DFT results

formula	case	functional	remark	initial-state N 1s binding-energy shift caused by the defect (one atom 0.0 Å from the defect's centre) [eV]	initial-state Si 2p binding-energy shift caused by the defect (one atom 1.7 Å from the defect's centre) [eV]	initial-state Si 2p binding-energy shift caused by the defect (one atom 1.8 Å from the defect's centre) [eV]	initial-state Ga 2p binding-energy shift caused by the defect (one atom 2.0 Å from the defect's centre) [eV]	initial-state N 1s binding-energy shift caused by the defect (one atom 2.6 Å from the defect's centre) [eV]	initial-state N 1s binding-energy shift caused by the defect (mean over 2 atoms 2.9 Å from the defect's centre, the lower in value of 2 sorts there) [eV]
Si3N4 on the polar faces of Al0.25Ga0.75N	N dangling bond (backed by two Si and one Ga) (charge -1; 1.3 Å into the amorphous Si3N4 from the interface at the metal face (0001) of Al0.25Ga0.75N; nearest its centre are N at 0.0 Å, Si at 1.7 Å and Si at 1.8 Å) in a stack	PBEsol on HSE06 geometries	atoms' shifts narrowly missed their lab check; one small model of the interface	-1.72	-0.73	-0.86	-0.74	-0.60	-0.54